{"compound": "ScCdAlO₄", "space_group": "R3m", "method": "r2SCAN", "remark": "without LO-TO splitting", "top optical phonon [cm-1]": 715}